DFT results

ZnCdTe₂ in P3m1, (11-20) facet, film 9.0 angstroms in thickness | PBE | avg. NN distance rNN 2.695 Å | slab thickness between the outermost nuclei 7.546 Å | minimum interatomic distance 2.595 Å
Ga₂ZnS₄ in I-42m, (101) facet, film 13.9 angstroms in thickness | HSE06+D4 | electron affinity χ 3.91 eV
lonsdaleite Ge, neutral vacancy (VGe), 36-atom supercell | PBE | theoretical energy separation between the highest filled and lowest empty states 0.000 eV
SrHfSb2 in R-3m | r²SCAN | a-axis length 4.290 Å | lattice constant c 22.66 Å
NbW2Mo3C6 in P3m1 | PBE | formation enthalpy -0.20 eV per atom
MoNbS₄ in Cm | vdW-DF-C09 (remark: doubtful: it includes the strain energy of another functional's geometry) | formation enthalpy -1.23 eV per atom
InAu in P4/mmm | PBE | a-axis length 3.776 Å | lattice constant c 2.977 Å | crystal density 12.20 g/cm^3 | avg. NN distance rNN 2.977 Å | minimum interatomic distance 2.977 Å
GeBi₂Te₄ in R-3m, ultrathin sheet, 1 layer thick | optB86b-vdW | ionization energy 5.33 eV
Ga₃Sc₂Y₂N₇ in Imm2 | HSEsol | theoretical bandgap 2.00 eV
Fe₆TiGe₆ in P6/mmm, Si atom occupying a Ge lattice site (SiGe) (site 1 of 3), 16.7% Si doping | PBE (remark: doubtful) | a-axis length 4.966 Å | ΔV_atom/V_atom -2.730 %
Ni₄PdCo₂ in C2/m | PBEsol | DOS within ~0.4 eV of EF 1.352 states/eV per atom | spin polarization near the Fermi level -69.06 % | highest spin magnetic moment among all atomic sites 1.843 μ_B
NbO in Pm-3m, (110) facet, film 6.9 angstroms in thickness | PBEsol | avg. NN distance rNN 1.984 Å | slab thickness between the outermost nuclei 5.583 Å | minimum interatomic distance 1.945 Å